Crystal	Symmetry	Functional	Lattice constant a [Å]	Lattice constant b [Å]	Unit cell dimension c [Å]	ρ_calc [g/cm3]	Average nearest-neighbor distance [Å]	Average bond length from Hf to its 6 closest atoms [Å]
Hf3CN2	Fmmm	DFT (PBE)	4.567	4.568	13.76	13.32	2.271	2.287